Computed values

Crystal & Space group & Theory & Remark & Elastic Debye temperature [K] \\
\hline
Al2TiSrBa2O9 & P-3m1 & MACE-MPA-0 (machine-learned potential) & - & 547.2 \\
ZnCd4S4Se & R3m & DFT-PBEsol & - & 227.9 \\
Ga4AgCu3O8 & R-3m & DFT-PBEsol & - & 448.8 \\
Pd4Pt4In & I4/mmm & SevenNet-0 (machine-learned potential) & - & 217.2 \\
GaAl2CuFe2 & I4/mmm & SevenNet-0 (machine-learned potential) & - & 324.2 \\
Ca2RuCuZn6 & C2/m & PET-OMat-S (machine-learned potential) & - & 207.3 \\
SnHgLa4AgMg & Pmmm & PET-OMAD-S (machine-learned potential) & doubtful: it relaxed to a cell whose proportions differ from the given one's by over 8% & 156.4 \\
WMo3 & Fm-3m & EAM (force field) & - & 432.5 \\
KSeO4 & P-1 & MACE-MPA-0 (machine-learned potential) & - & 219.6 \\
BiZn2SbN4 & Pmn2_1 & MACE-MPA-0+D3(BJ) (machine-learned potential) & - & 306.1 \\
Al2Pt3Ni3 & Fmmm & EAM (force field) & doubtful: it relaxed to a cell whose proportions differ from the given one's by over 8% & 280.9 \\
LiH3Si2O6 & Fdd2 & MACE-MPA-0 (machine-learned potential) & - & 524.5 \\
Sr3AsSb & Pmmn & DFT-r2SCAN & - & 223.4 \\
AlZn4 & C2/m & DFT-r2SCAN & - & 207.6 \\
copper(II) tantalate & P-1 & PET-OMat-S (machine-learned potential) & - & 382.8 \\
In2Ni4La3 & C2/m & PET-OMat-S (machine-learned potential) & - & 192.4 \\
Cs5H4Br & C2/m & DFT-PBEsol & - & 134.7 \\
Ni3Cu4Mo & Pmm2 & DFT-r2SCAN & - & 379.7 \\
AuCuCs2I6 & I4/mmm & DFT-PBEsol & - & 104.9 \\
ZnMg4Se5 & I-4m2 & DFT-PBEsol & - & 245.5 \\
Al4InAs3Sb2 & C2 & PET-OMat-S (machine-learned potential) & - & 300.7 \\
ZnCd3S3Te & Cm & DFT-PBEsol & - & 214.1 \\
Bi2AcLi2K & P-3m1 & DFT-PBEsol & - & 184.7 \\
Ni5ZrB2 & Immm & DFT-PBEsol & - & 577.6 \\